Simulation summary

* Mo (#229), atomic C_ads on the (110) face, surface: vicinal (5 4 -1), unreconstructed, step direction: [1-11], terrace width: 11.5 Å, coverage: 1 C per 8.1 Å of step, site: step, Mo neighbors: 1 step edge + 1 terrace + 2 step foot: DFT (PBEsol) height relative to the unrelaxed step edge -0.87 Å, lateral offset from the unrelaxed step edge toward the lower terrace 2.11 Å, minimum C-Mo distance 2.09 Å